Simulation summary

r2SCAN predicts that a neutral Mg vacancy in Sc2Mg3Cu2 (space group Cmmm) (site 2a at 0 0 0, Mg-rich) has a unrelaxed formation energy of 0.99 eV and a change of net moment of 0.0 μB.
r2SCAN gives a neutral nickel vacancy defect (v_Ni) in PrNiIn4 (space group Cmcm) (μ_Ni at the Ni-rich limit) a unrelaxed formation energy of 0.81 eV and a change of net moment without 4f moments of 0.0 μB.
r2SCAN predicts that a neutral boron vacancy defect (v_B) in Ta3B2 (space group P4/mbm) (μ_B at the B-rich limit) has a unrelaxed formation energy of 3.79 eV and a change of net moment of 0.0 μB.
r2SCAN predicts that a neutral oxygen vacancy defect (v_O) in gadolinium aluminum garnet (Gd3Al5O12) (μ_O at the O-rich limit) has a unrelaxed formation energy of 7.07 eV and a change of net moment of 0.0 μB.
r2SCAN gives a neutral gallium vacancy defect (v_Ga) in langasite-type Ba3Ga3NbSi2O14 (μ_Ga at the Ga-rich limit) a unrelaxed formation energy of 10.99 eV and a change of net moment of 1 μB.
r2SCAN gives a neutral chromium vacancy defect (v_Cr) in LaCrSe3 (space group Pnma) (μ_Cr at the Cr-rich limit) a unrelaxed formation energy of 3.47 eV and a change of net moment of 4.2 μB.
r2SCAN gives a neutral Zr vacancy in Zr4Ta2C5 (space group C2/m) (Zr-rich) a unrelaxed formation energy of 6.48 eV and a change of net moment of 0.0 μB.
r2SCAN predicts that a neutral gadolinium vacancy defect (v_Gd) in hexagonal GdInO3 (under Gd-rich growth conditions, 2a site at x = 0, y = 0, z = 0) has a unrelaxed formation energy of 15.70 eV and a change of net moment of 6 μB.
r2SCAN gives a neutral Ti vacancy in Ti3Si (space group P42/n) (site 8g at 0.03 0.57 0.25, Ti-rich) a unrelaxed formation energy of 3.09 eV and a change of net moment of 2.2 μB.
r2SCAN gives a neutral niobium vacancy defect (v_Nb) in Sr4Nb2O9 (space group P63/m) (μ_Nb at the Nb-rich limit) a unrelaxed formation energy of 18.32 eV and a change of net moment of 1 μB.
r2SCAN predicts that a neutral oxygen vacancy defect (v_O) in MgSeO4 (space group Cmcm) (Wyckoff position 8f (0, 0.24, 0.04), in the O-rich limit) has a unrelaxed formation energy of 1.56 eV and a change of net moment of 0.0 μB.
r2SCAN predicts that a neutral iron vacancy defect (v_Fe) in hexagonal Fe3Sn (μ_Fe at the Fe-rich limit) has a unrelaxed formation energy of 1.07 eV and a change of net moment of -2.5 μB.
r2SCAN predicts that a neutral tin vacancy defect (v_Sn) in Remeika phase Sr3Rh4Sn13 (under Sn-rich growth conditions, 2a site at x = 0, y = 0, z = 0) has a unrelaxed formation energy of 0.05 eV and a change of net moment of 0.0 μB.
r2SCAN gives a neutral calcium vacancy defect (v_Ca) in hexagonal CaAl2O4 (2b site (1/3, 2/3, 0.57), Ca-rich conditions) a unrelaxed formation energy of 11.06 eV and a change of net moment of 2 μB.
r2SCAN predicts that a neutral magnesium vacancy defect (v_Mg) in chalcopyrite MgSiP2 (space group I-42d) (μ_Mg at the Mg-rich limit) has a unrelaxed formation energy of 4.49 eV and a change of net moment of 0.0 μB.
r2SCAN gives a neutral gold vacancy defect (v_Au) in Ta14AuS2 (space group R-3) (μ_Au at the Au-rich limit) (remark: ends as Ta on Au's site beside a vacancy of Ta) a unrelaxed formation energy of 4.63 eV and a change of net moment of 0.0 μB.